Calculated properties

According to HSE06 with spin-orbit coupling where it matters, over all directions, orthorhombic BaLaCuTe3 [Pnma, #62] has a conduction-band effective mass of 0.48 m₀. According to HSE06 with spin-orbit coupling where it matters, over all directions, tetragonal Ag2ZnSiTe4 [I-4, #82] (carriers: electrons) has a conduction-band effective mass of 0.14 m₀. According to r2SCAN+rVV10, without spin-orbit coupling, over all directions, orthorhombic La3InTe6 [Pnnm, #58] has a conduction-band effective mass of 0.54 m₀. At the r2SCAN, without spin-orbit coupling, over all directions level, SrAs2O6 [P-31m] shows a conduction-band effective mass of 0.48 m₀. At the HSE06 with spin-orbit coupling where it matters, over all directions level, monoclinic Ba2SrUO6 [P21/c, #14] (carriers: electrons) (remark: or more) shows a conduction-band effective mass of 50.00 m₀. According to HSE06 with spin-orbit coupling where it matters, monoclinic Hg3SbBr2Cl [Pm, #6] (carriers: both) has a conduction-band effective mass of 0.20 m₀. According to r2SCAN+rVV10, without spin-orbit coupling, over all directions, cubic ordered Mg0.25Hg0.75S [P-43m, #215] has a conduction-band effective mass of 0.12 m₀. At the r2SCAN+rVV10, without spin-orbit coupling, over all directions level, MgZnS2 [I-42d] shows a conduction-band effective mass of 0.25 m₀. At the HSE06 with spin-orbit coupling where it matters, over all directions level, tetragonal Ag2InGaSe4 [I-4, #82] shows a conduction-band effective mass of 0.12 m₀. According to HSE06 with spin-orbit coupling where it matters, over all directions, strontium pyroantimonate weberite has a conduction-band effective mass of 0.34 m₀. According to HSE06 with spin-orbit coupling where it matters, over all directions, Ag2HgGeSeS3 [Cm] (carriers: electrons) has a conduction-band effective mass of 0.16 m₀. According to r2SCAN+rVV10, without spin-orbit coupling, over all directions, monoclinic Ag2CdSnSeS3 [Cm, #8] has a conduction-band effective mass of 0.12 m₀. According to r2SCAN+rVV10, without spin-orbit coupling, over all directions, rhombohedral YInTe3 [R3m, #160] has a conduction-band effective mass of 0.40 m₀. According to r²SCAN, tetragonal Mg2SnGeP4 [I-4, #82] has a conduction-band effective mass of 0.57 m₀. At the r2SCAN, without spin-orbit coupling, over all directions level, tetragonal Rb2AlF5 (rubidium pentafluoroaluminate) [P4/mmm, #123] shows a conduction-band effective mass of 0.64 m₀. According to r2SCAN, over all directions, monoclinic Ga2Se5 [C2/c, #15] has a conduction-band effective mass of 0.73 m₀. At the HSE06 with spin-orbit coupling where it matters, over all directions level, rhombohedral InSnBr3 [R3c, #161] shows a conduction-band effective mass of 0.93 m₀. At the HSE06 with spin-orbit coupling where it matters, over all directions level, ZnIn2SnP4 [I-42m] shows a conduction-band effective mass of 0.11 m₀. According to r2SCAN, without spin-orbit coupling, over all directions, monoclinic HfW2O8 (hafnium tungstate) [C2/c, #15] has a conduction-band effective mass of 2.46 m₀. According to HSE06 with spin-orbit coupling where it matters, over all directions, monoclinic In3SbS6 [P21/m, #11] has a conduction-band effective mass of 0.37 m₀.